Calculated properties

We ran RPBE on r2SCAN geometries on a recoiling O atom in IGZO (layered, Ga/Zn-ordered structure, axes b < a < c, bonded to 2 Ga and 2 Zn, 182-atom cell at 0 K, kicked along [0.39 -1 -0.17], 62° from pointing at a bonded neighbour, on a line that passes 0.5 Å from the O atom 4.2 Å ahead, one trajectory after a recoil of 14.3 eV) (remark: not checked against measurements) and found that its total formation energy of the relaxed residual defects is 5.72 eV.